Calculations on the reaction [C4H9S]* + HfCl4 → Cl* + [C4H9S]HfCl3* at a full inhibitor layer of butanethiol (bound by BuSH → C4H9S* + ½ H2; 5.3 per nm²), less one molecule per cell, on O-precovered W(110) (θ = 0.5 ML, threefold hollows, 2×1 structure) (in-plane cell area 1.70 nm²) with optB88-vdW//r2SCAN+rVV10 (remark: not checked against measurements; the reference layer relaxed to a lower form) yield a ΔE_rxn (separated reactants → adsorbed products) of -0.78 eV and an overall energy change of reaction from isolated reactants to isolated products of 1.42 eV.
Calculations on the reaction [C8H17O3P]H* + MoCl5 → [C8H17O3P]MoCl4* + HCl at a full inhibitor layer of octylphosphonic acid (bound by OctPO3H2 → PC8H18O3* + ½ H2; 5.9 per nm²), less one molecule per cell, on clean Mo(110) (in-plane cell area 1.54 nm²) with rev-vdW-DF2//r2SCAN+rVV10 (remark: not checked against measurements; the reference layer relaxed to a lower form) yield an overall energy change of reaction from isolated reactants to isolated products of 0.71 eV.
With optB88-vdW//r2SCAN+rVV10, we obtain for the reaction Cl* + PH2(tBu) → H* + PH(tBu)Cl (PH2(tBu) = (tert-butyl)phosphine) on Si0.5Ge0.5(100)-2×1 surface with one chlorine atom bonded to each end of every dimer (in-plane cell area 1.22 nm²) (remark: not checked against measurements; one random arrangement of the alloy) a ΔE_rxn (separated reactants → adsorbed products) of -0.13 eV, an overall energy change of reaction from isolated reactants to isolated products of 0.44 eV and a desorption energy of the gaseous by-product of 0.57 eV.
With rev-vdW-DF2//r2SCAN+rVV10, we obtain for the reaction [C6H4FN]H* + Hf(NMe2)4 → [C6H4FN]Hf(NMe2)3* + HNMe2 (Hf(NMe2)4 = tetrakis(dimethylamido)hafnium) at a full inhibitor layer of FC6H4NH2 (bound by FC6H4NH2 + OH* → C6H5NF* + H2O; 3.3 per nm²), less one molecule per cell, on amorphous HfO2 with 6.7 OH/nm² (in-plane cell area 1.19 nm²) (remark: not checked against measurements; one patch of a glass that a learned potential made; other bonds change too) a ΔE_rxn (separated reactants → adsorbed products) of -1.06 eV and an overall energy change of reaction from isolated reactants to isolated products of -0.76 eV.
Calculations on the reaction Ru(EtCp)2 → RuC14H17* + H* (Ru(EtCp)2 = bis(ethylcyclopentadienyl)ruthenium) at a full inhibitor layer of aniline (bound by aniline → C6H6N* + H*; 1.4 per nm²), less one molecule per cell, on dried amorphous SiO2, with strained, exposed Si and 1.4 free OH per nm² (1.45 nm² cell) with HSE06-D3(BJ)//r2SCAN+rVV10 (remark: not checked against measurements; one patch of a glass that a learned potential made; the slab has a lower form) yield a ΔE_rxn (separated reactants → adsorbed products) of -2.28 eV.
With r2SCAN+rVV10, we obtain for the reaction HfCp(OMe)3 → C8H13HfO3* + H* (by C-H scission; HfCp(OMe)3 = (cyclopentadienyl)trimethoxohafnium) on bare C54 TiSi2(001) surface (in-plane cell area 1.57 nm²) (remark: not checked against measurements; other bonds change too; the slab has a lower form) a ΔE_rxn (separated reactants → adsorbed products) of -3.18 eV.
Calculations on the reaction MoO2(acac)2 → C10H13MoO6* + H* (by C-H scission; MoO2(acac)2 = bis(acetylacetonato)dioxomolybdenum) on bare Ru(0001) (1.57 nm² cell) with r2SCAN+rVV10 (remark: not checked against measurements; a structure isn't fully relaxed) yield a ΔE_rxn (separated reactants → adsorbed products, surface annealed) of -4.72 eV.
Calculations on the reaction [C4H7O2]* + MoO2Cl2 → Cl* + [C4H7O2]MoO2Cl* at a full inhibitor layer of butanoic acid (bound by nPrCOOH → C4H7O2* + ½ H2; 5.6 per nm²) on pristine (100) surface of TiN (in-plane cell area 1.78 nm²) with optB88-vdW//r2SCAN+rVV10 (remark: not checked against measurements; in the adsorbed product the ligand only bridges to the surface) yield a ΔE_rxn (separated reactants → adsorbed products) of 0.45 eV.